crystal & space group & system & functional & result \\
\hline
LuCoSi & P4/nmm & - & LDA (VWN) & density of states within about 0.2 eV of the Fermi energy 0.782 states/eV per atom \\
W$_{2}$ZrMoS$_{8}$ & No. 156 & in the W$_{2}$TiMoS$_{8}$ lattice & TASK & calculated energy band gap 0.00 eV \\